1. surface obtained from clean α-MoO3(010) by exchanging 5.4 O/nm² for 2 F apiece, 1.29 nm² cell: r2SCAN+rVV10 (remark: a rebuilt layer, which a real surface needn't reach; from a provisional projection; the slab may be too thin) average F–Mo ICOHP of added F bonded to 1 Mo -5.35 eV, mean ICOBI per F–Mo bond, added F with 1 Mo neighbours 0.67